First-principles data

Ga-Zn-O in the amorphous phase (Ga:Zn at. ratio 1:2), Zn atom (bonded to 4 O; 3.93 Å from the defect) at an O vacancy with one H 2.4 Å away (charge -1; as H on metal; the missing O was bonded to 1 Ga and 3 Zn; the metals nearest to the vacant site are Zn at 1.6 Å, Ga at 1.8 Å, Zn at 2.0 Å, Zn at 2.5 Å and Zn at 3.5 Å); r²SCAN (remark: not checked against measurements; a learned potential made the glass; metals trap two of the electrons, and in HSE06 such forms are almost never as stable as charge +1; without the cell's charged background, about 0.2 eV higher per unit of positive charge; with the core hole its sign may differ); initial-state Zn 1s core-level binding energy shift relative to the Zn average in the defect-free film 0.32 eV; Zn 1s BE shift (initial state only, same atom, defective minus pristine) -0.18 eV
the aqueous equilibrium [Cr(C2H8NO)(OH)(H2O)4]³⁺ + C2H7NO ⇌ [Cr(C2H7NO)(C2H8NO)(OH)(H2O)2]³⁺ + 2 H2O, ligand, in any protonation state: ethanolamine; r2SCAN-D4/SMD//B3LYP-D4 with no outer waters (remark: the same calculation in ωB97M-V/SMD missed its lab check; the method's mean absolute error on like measurements is 10.1 log units); decadic logarithm of the complexation constant at 25 °C 8.7
bare MgO(100), ordered monolayer of the phosphonic acid C4H11O3P (R-PO(OH)2 → RPO3H* + H*, R = butyl, H* on a surface anion); optB88-vdW on rev-vdW-DF2 geometries (remark: not checked against measurements; a small difference, which magnifies errors); reaction energy per additional molecule as coverage goes from 3.25 to 3.79 nm⁻² (negative if favourable) -2.0 eV
Mo in place of Si at the WSi$_{2}$(110) (tetragonal) / TiN(111) (Ti-terminated) coincidence interface, 0.71 nm² of interface per solute atom, surface cell ratio 4:9, relative rotation 0.2°, residual TiN strain 1.2% / 0.4%; RPBE (remark: the same calculation in r2SCAN missed its lab check; an idealized interface, with no sites tried inside the TiN; the conductor would break within itself first); Rice-Wang change in cleavage work per impurity atom (negative when embrittling), impurity left on the TiN side of the cleaved interface 1.93 eV
Be/Sn co-substituted GaN in the layered hexagonal phase, kept flat, with cation-site fractions of 4.17% and 4.17%, respectively, zero stress, one Ga$_{44}$Be$_{2}$Sn$_{2}$N$_{48}$ special quasirandom structure (SQS); LDA (remark: not checked against measurements); ΔE relative to wurtzite 463.0 meV per formula unit
e⁻ + Co(allyl)(CO)$_{2}$ → [Co(allyl)(CO)$_{2}$]⁻* → Co(CO)$_{2}$ + allyl⁻, gas phase; CCSD(T)//ωB97X-D3(BJ) (remark: not checked against measurements; some of this molecule's thresholds have a large triples correction); thermodynamic energy threshold E$_{thr}$ at 0 K 2.61 eV
amorphous In-Ga-Zn oxide (In:Ga:Zn = 3:2:1), H atom (neighbours In at 1.71 Å (which has 4 O); nearest O at 2.51 and 2.81 Å) at an O vacancy with one H 2.8 Å away (charge -1; as H on metal; the missing O was bonded to 4 In; the metals nearest to the vacant site are In at 1.7 Å, In at 2.0 Å, In at 2.2 Å, In at 2.4 Å and Ga at 3.4 Å); LAK on r2SCAN geometries (remark: such values missed their lab check, which had only other elements; a learned potential made the glass; it may ionize in a larger cell; metals trap two of the electrons, and in HSE06 such forms are almost never as stable as charge +1); quadrupolar coupling C_Q(²H) 0.065 MHz; electric field gradient asymmetry parameter 0.02
GaN(10-10), with one NH2 on each top Ga and one H on each top N, after replacing 2.0 NH2 per nm² by Br, 0.99 nm² cell; r2SCAN+rVV10; vacuum-referenced VBM of the slab's upper half -6.05 eV; CBM of the slab's upper half vs. vacuum -3.32 eV
InN (hexagonal, P63mc) with 6.25% Ge occupancy on the In site (2.0×10²¹ cm⁻³), periodically doped with neutral impurities, r2SCAN cell parameters from before doping, excluding SOC; r²SCAN (remark: the same calculation in HSE06 missed its lab check); ΔE$_{BM}$ (pristine host, rigid-band model, equal electron density) 2.332 eV; rigid-band electron optical effective mass of the undoped host at equal carrier density 0.576 m_0; unscreened Drude plasma frequency of the pure host with equivalent rigid-band electron doping 2.19 eV
wurtzite ZnO containing 33.3 at.% manganese relative to total cations, σ = 0, Zn$_{32}$Mn$_{16}$O$_{48}$ SQS (one configuration), lowest path found for P reversal of 48 f.u., no constraint on the path; HSE06 on r2SCAN+rVV10 geometries (remark: an electronic state is unsure; a structure has almost no gap, so the k-mesh may be too coarse); calculated band gap E$_{g}$ (at the transition state) 0.8 eV
columbium carbide (NbC) [Fm$\bar{3}$m, cubic], Re interstitial; PBEsol on r2SCAN geometries (remark: not checked against measurements; the ideal crystal is unstable in this method); heat of solution of Re from bulk rhenium 9.48 eV
amorphous In-Ga oxide (In:Ga = 2:1), In atom (bonded to 5 O; 3.05 Å from the defect) at an O vacancy holding one H (charge +1; as H on metal; the missing O was bonded to 2 In and 1 Ga; nearest metals Ga at 1.9 Å, In at 2.1 Å, In at 2.4 Å, Ga at 3.0 Å and In at 3.1 Å); LAK on r2SCAN geometries (remark: such values missed their lab check, which had only other elements; a learned potential made the glass); ¹¹⁵In NMR quadrupolar coupling parameter C_Q -178 MHz
α-quartz silicon(IV) oxide [P3$_{2}$21, trigonal], C atom occupying a Si lattice site next to an O vacancy, net spin moment: 0 μB for charge -2, 1 μB for charge -3, metastable defect configuration for charge -2; r²SCAN (remark: it has rearranged away from the named sites; an unsure charge correction; one vibration describes it poorly; such values missed their lab check); S (q = -2, from the q = -3 geometry) 48; effective phonon energy ħΩ in charge state -2, along the -2/-3 configuration coordinate 42 meV; effective phonon energy ħΩ in charge state -3, along the -2/-3 configuration coordinate 20 meV
P-4m2 Si$_{3}$Ge with 7.5×10²⁰ Zn atoms/cm³ occupying 2.08% of the Si positions, ordered alloy host, neutral dopants in a periodic supercell, site with 2 Si and 2 Ge neighbors, lattice fixed at undoped r2SCAN values, C$_{2v}$ site, without spin-orbit coupling; LAK on r2SCAN geometries (remark: not checked against measurements; another form is close in energy, and other methods may prefer it; its carriers are neither clearly free nor bound; the valence band edge is ill-defined); minority-spin VB edge shift (doped − undoped), lowest split level -0.515 eV; spectral weight of the lowest-lying minority-spin level derived from the valence-band edge 14 %; ΔE$_{VBM}$ (doped − undoped, 2nd-lowest sublevel, minority spin) 0.240 eV; spectral weight of the next-to-lowest minority-spin level formed by the splitting of the top of the valence band 43 %; doping shift of the third-lowest component of the split valence band edge, minority spin 0.418 eV; minority-spin VB-edge spectral weight in the third-lowest split level 35 %
the Σ11 (332)[1-10] symmetric tilt grain boundary in bcc Mo, pulled along its normal at 0 K with the lateral lattice held, 38-site bicrystal 4.5 Å across at its narrowest with boundaries 13 Å apart; r²SCAN (remark: not checked against measurements); σ$_{ideal}$/σ$_{ideal}$,bulk − 1, bulk pulled the same way in its primitive cell -40.6 %
cubic gallium monoarsenide, Cu atom occupying a Ga lattice site next to a Se atom occupying an As lattice site, q = -1; r²SCAN (remark: such values missed their lab check; one k-point can split like atoms by about 0.3 eV); initial-state As 3d core-level binding-energy shift relative to the perfect crystal, averaged over 3 atoms 3.0 Å from the defect center -0.71 eV
the gas-phase ligand exchange Zr(CH3)F3 + Al(CH3)3 → Zr(CH3)2F2 + Al(CH3)2F; collision-limit rate theory on r2SCAN-D4//ωB97X-D3(BJ) (remark: not checked against measurements; no saddle was found, and the real rate may be far lower; the pair may be trapped as a complex); upper-bound log₁₀[k$_{∞}$(100 °C)/(cm³ molec⁻¹ s⁻¹)] -12.3; upper-bound log₁₀[k$_{∞}$(200 °C)/(cm³ molec⁻¹ s⁻¹)] -11.4; upper-bound log₁₀[k$_{∞}$(300 °C)/(cm³ molec⁻¹ s⁻¹)] -10.8; upper-bound log₁₀[k$_{∞}$(400 °C)/(cm³ molec⁻¹ s⁻¹)] -10.5
Ga dangling bond (backed by two As and one O) with Si in place of the Ga near the interface of Al2O3 on Ga-terminated GaAs(001), within GaAs at 0.5 Å from interface 2, formed by Al$_{2}$O$_{3}$ and the lower GaAs(001) surface ending in a cation plane; TASK (remark: one site in one model; a metastable level in HSE06; includes a wider rearrangement of the stack; the same calculation in HSE06 missed its lab check); trap energy E$_{T}$ − E$_{V}$ for the -1/-2 transition, with respect to the GaAs valence band 1.27 eV
cadmium(II) telluride (CdTe) [F$\bar{4}$3m, cubic], interstitial Cu at the Te core of the Frank partial of interstitial type, b = 1/3⟨111⟩, ξ = ⟨110⟩, SF plane (111), best core geometry from the search, supercell length 18.5 Å per defect along the line; r²SCAN (remark: this method missed its lab check in Si; the clean core has a lower form, which was corrected for; the core shifts or is rebuilt, so it depends on the defects' spacing; includes the potential of a charged line, which depends on the cell); E$_{b}$ to the dislocation (E$_{b}$ > 0 attractive), E$_{F}$ − E$_{VBM}$ = 0.27 eV 1.04 eV; E$_{b}$ to the dislocation (E$_{b}$ > 0 attractive), E$_{F}$ − E$_{VBM}$ = 1.13 eV 1.89 eV
IrSi [Pnma], dissolved Re, rich limits set by the pure elements or spontaneous vacancies, ignoring other compounds; optB86b-vdW on r2SCAN geometries (remark: the same calculation in r2SCAN missed its lab check); activation energy for Ir-vacancy-mediated diffusion at equilibrium under Ir-rich conditions, referenced to the most stable site 4.31 eV; Si-rich equilibrium activation enthalpy of diffusion via V_Ir, with its most stable site as the zero of energy 3.01 eV
O loss from adsorbed HCOOH to give CHOH* and O* on Ru(0001) after preadsorption of 1.9 C5H5 per nm², supercell area of 1.59 nm²; RPBE//rev-vdW-DF2 (remark: any barrier to entering the layer is left out); apparent activation barrier, referenced to the gas-phase reactant 1.06 eV
AbBcA BaCcB configuration of double-layer In$_{2}$S$_{3}$ (α-In$_{2}$Se$_{3}$ structure type, outer cations tetrahedral, inner cations octahedral), ε$_{biaxial}$ = -4%, registry given bottom first, anions in caps; r2SCAN+rVV10 (remark: not checked against measurements; a layer's own planes slip at some shifts, so it may keep its form only by symmetry); Γ-point valence band edge referenced to the upper vacuum level -5.405 eV; fraction of the VBM probability density in layer 1 from the bottom 51 %; fraction of the VBM probability density in layer 2 from the bottom 49 %; vacuum-aligned CBM at the Gamma point (top-side vacuum reference) -3.924 eV; CBM weight on layer 1 from the bottom 50 %; CBM weight on layer 2 from the bottom 50 %
HfO$_{2}$ (polar orthorhombic, No. 29) doped with La and W on 6.25% and 3.12% of the cation sites respectively, unstressed, one Hf$_{29}$La$_{2}$WO$_{64}$ special quasi-random structure, single-domain, long axis labelled 1, positive 3 along the polarization relative to the fluorite parent phase; r2SCAN+rVV10 (remark: not checked against measurements); piezoelectric charge coefficient (d33) -2.6 pm/V; piezoelectric charge coefficient (d31) -4.2 pm/V; piezoelectric charge coefficient (d32) -1.5 pm/V; piezoelectric charge coefficient (d15) -3.1 pm/V; piezoelectric charge coefficient (d24) 6.9 pm/V; thin-film piezoelectric coefficient d33,f along c, substrate-clamped -4.33 pm/V
amorphous oxide with a metal composition of In:Ga:Zn = 2:1:2, O atom (bonded to 2 In and 2 Zn; 2.96 Å from the defect) at an O vacancy holding one H (charge +1; as H on metal; the missing O was bonded to 1 Ga and 3 Zn; nearest metals Zn at 2.0 Å, Zn at 2.2 Å, Ga at 2.3 Å, Zn at 2.7 Å and Zn at 3.3 Å); HSE06 on r2SCAN geometries (remark: such values missed their lab check; a learned potential made the glass); ¹⁷O NMR quadrupolar coupling parameter C_Q 3.90 MHz